Calculated properties

Formula, Symmetry, Method, Plasma frequency [eV], Rms Fermi velocity [×10⁵ m/s], Resistivity times mean free path [×10⁻¹⁶ Ω m²], Lowest plasma frequency [eV], Highest plasma frequency [eV], Resistivity times mean free path along best axis [×10⁻¹⁶ Ω m²]
Pd5SnAs, P4/mmm, r2SCAN meta-GGA, 4.49, 5.03, 14.1, 4.39, 4.67, 13.6
ScRh6SiP3, P-6, r2SCAN meta-GGA, 2.23, 2.07, 23.3, 2.00, 2.62, 19.0
Ba3Sn2N2, P21/m, r2SCAN+rVV10, 2.03, 4.98, 59.9, 0.51, 3.41, 21.2
Ti5Ge2Si2, Cmce, r2SCAN meta-GGA, 2.48, 2.34, 20.3, 2.23, 2.64, 18.2
MnRh2O6, P42/mnm, r2SCAN+U, 0.83, 1.25, 100, 0.74, 0.87, 93.8
Sr2YbIrO6, P21/c, r2SCAN meta-GGA, 1.06, 1.56, 74.4, 0.85, 1.16, 62.6
NbNi6Te2, I4mm, r2SCAN meta-GGA, 2.94, 2.95, 18.9, 1.94, 3.33, 14.9
Ti2VGa, P4/mmm, r2SCAN meta-GGA, 2.79, 2.03, 14.3, 2.56, 2.89, 13.9
Tl3Pb2CeTe6, C2/m, r2SCAN+rVV10, 1.62, 2.36, 47.5, 1.29, 1.83, 37.1
LaYBiAs, R3m, r2SCAN+rVV10, 1.69, 5.35, 93.8, 1.61, 1.72, 91.0
MgCuSi2As4, I-4, r2SCAN meta-GGA, 2.57, 2.83, 23.5, 2.55, 2.61, 23.2
BaAu6Al4, P1, r2SCAN meta-GGA, 3.16, 5.44, 28.8, 2.88, 3.41, 25.0